First-principles data

## amorphous Si3N4 with 4.3 NH2 and 4.3 NH per nm², reaction [C2F3O2]* + Mo(CO)6 → [C2F3O2]Mo(CO)5* + CO at a full inhibitor layer of CF3COOH (bound by CF3COOH + NH2* → C2O2F3* + NH3; 3.4 per nm²), less one molecule per cell,, 1.16 nm² cell, gas at 10 Pa
transition-state theory on ωB97M-V//r2SCAN+rVV10 results
remark: not checked against measurements; its edge-sharing tetrahedra may be unusually reactive; one patch of a glass that a learned potential made; the slab has a lower form; with estimated vibrations
Arrhenius activation energy for reaction from the adsorbed state (250 °C): 1.42 eV
log10 of the forward rate constant from the adsorbed state (s⁻¹) at 250 °C: -0.8
log10(k_rev/s⁻¹) at 250 °C: 7.7
Arrhenius activation energy for desorption of the gaseous product at 250 °C: 0.16 eV
base-10 logarithm of the product desorption rate constant in s⁻¹ at 250 °C: 12.9
log10 of the reactive uptake coefficient at 250 °C: -11.4

## bare Ru(0001), reaction Ru(EtCp)(NC4H4) → Ru(EtCp)* + NC4H4* (Ru(EtCp)(NC4H4) = (ethylcyclopentadienyl)(pyrrolyl)ruthenium) at a full inhibitor layer of acetylacetone (enol) (bound by Hacac → C5H7O2* + ½ H2; 2.5 per nm²), less one molecule per cell,, 1.57 nm² cell, gas at 10 Pa
transition-state theory on r2SCAN+rVV10 results
remark: not checked against measurements; the inhibitors move aside, over an unknown barrier; with estimated vibrations
Arrhenius activation energy for reaction from the adsorbed state (250 °C): 0.62 eV
log₁₀ of the Arrhenius prefactor for the surface reaction starting from the adsorbed state, in s⁻¹, at 250 °C: 13.1
log10 of the forward rate constant from the adsorbed state (s⁻¹) at 250 °C: 7.1
log10(k_rev/s⁻¹) at 250 °C: 7.3
log10 of the forward turnover frequency in s⁻¹ at 250 °C, neglecting the reverse reaction: 4.2